Sb2Se3 (100) (Pnma)/BaSnO3 (110) (Pm-3m) junction
functional: r2SCAN+rVV10 with HSE06 band edges
VBM of Sb2Se3 relative to BaSnO3: 2.14 eV
CBM of Sb2Se3 relative to BaSnO3: 0.898 eV

YAlO3 (100) (Pnma)/InP (110) (F-43m) junction
functional: r2SCAN+rVV10 with HSE06 band edges
VBM of YAlO3 relative to InP: -2.91 eV
CBM of YAlO3 relative to InP: 3.06 eV

Ag2BaS2 (10-11) (P-3m1)/La3TaO7 (110) (Cmcm) junction
functional: r2SCAN+rVV10 with HSE06 band edges
VBM of Ag2BaS2 relative to La3TaO7: 1.43 eV
CBM of Ag2BaS2 relative to La3TaO7: -1.51 eV

Al2O3 (100) (C2/m)/BaO (100) (Fm-3m) junction
functional: r2SCAN+rVV10 with HSE06 band edges
VBM of Al2O3 relative to BaO: -1.12 eV
CBM of Al2O3 relative to BaO: 2.29 eV

P42/mnm GeO2(100) on F-43m CdTe(110)
functional: r2SCAN+rVV10 with HSE06 band edges
VBM of GeO2 relative to CdTe: -3.76 eV
CBM of GeO2 relative to CdTe: -1.31 eV

Si3N4 (10-10) (P63/m)/SnSe (010) (Cmcm) junction
functional: r2SCAN+rVV10 with HSE06 band edges
VBM of Si3N4 relative to SnSe: -1.41 eV
CBM of Si3N4 relative to SnSe: 3.89 eV

CuI (10-10) (P63mc)/MoTe2 (0001) (P63/mmc) junction
functional: r2SCAN+rVV10 with HSE06 band edges
VBM of CuI relative to MoTe2: -0.139 eV
CBM of CuI relative to MoTe2: 1.25 eV

AgYTe2 (100) (P-421m)/MoSe2 (0001) (P63/mmc) junction
functional: r2SCAN+rVV10 with HSE06 band edges
VBM of AgYTe2 relative to MoSe2: -0.544 eV
CBM of AgYTe2 relative to MoSe2: -0.508 eV